Compound  Case  Theory  Remark  Result
amorphous Hf2Si2O5N2  reaction Si-N + H2 → Si-H + H-N of one molecule with one Si-N bond, at one 1.68 Å bond picked for a low transition state, with the attacked Si bonded to 2 O and 2 N, and the leaving N to 2 Si and 1 Hf at angles of 121° and 128° to the bond  r2SCAN on r2SCAN+rVV10 geometries  barely checked against measurements; a learned potential made the glass; other bonds change too; probably about 0.2 eV too low, to judge by coupled cluster on molecules; the search is unsure in glasses with a metal; the attacked bond doesn't fully break  TS energy (relative to the isolated molecule and bare glass) 1.54 eV
a-GeSe2  reaction Ge-Se + HF → Ge-F + H-Se of one molecule with one Ge-Se bond, at one 2.41 Å bond picked as typical, with the attacked Ge bonded to 4 Se, and the leaving Se to 2 Ge at an angle of 103° to the bond  rev-vdW-DF2 on r2SCAN+rVV10 geometries  barely checked against measurements; a learned potential made the glass; probably about 0.2 eV too low, to judge by coupled cluster on molecules; includes a lasting rearrangement of the glass; a higher saddle may lie on the way  TS energy (relative to the isolated molecule and bare glass) 0.95 eV
InN(0001) surface with spectator H adatoms away from the reaction site  reaction GaCH3(g) + NH2* → NH(GaH(CH3))* (insertion in a surface bond) at a surface In atom, H on three top atoms in four, a neighbouring In bears H, 1.30 nm² cell  rev-vdW-DF2//r2SCAN+rVV10  not checked against measurements; the path was followed in a higher electronic state; the surface rearranged as it relaxed  ETS − E(separated reactants) -0.72 eV; barrier for the reverse reaction 0.61 eV
amorphous InGaZnO4  reaction Zn-O + H2S → Zn-SH + H-O of one molecule with one Zn-O bond, lowest found in a search over such bonds  rev-vdW-DF2 on r2SCAN+rVV10 geometries  barely checked against measurements; a learned potential made the glass; probably about 0.2 eV too low, to judge by coupled cluster on molecules; the search is unsure in glasses with a metal; the molecule may have easier ways to react; the attacked bond doesn't fully break  TS energy (relative to the isolated molecule and bare glass) 1.36 eV
Si28B6P4O75 model of BPSG with three B and two P for every 14 Si  reaction B-O + H2S → B-SH + H-O of one molecule with one B-O bond, at one 1.36 Å bond picked for a low product, with the attacked B bonded to 3 O, and the leaving O to 1 B and 1 Si at an angle of 149° to the bond  r2SCAN on r2SCAN+rVV10 geometries  barely checked against measurements; the glass is a bond-switching model; probably about 0.2 eV too low, to judge by coupled cluster on molecules  TS energy (relative to the isolated molecule and bare glass) 1.79 eV; activation energy Ea from the lowest-energy pre-reaction state at the bond 1.79 eV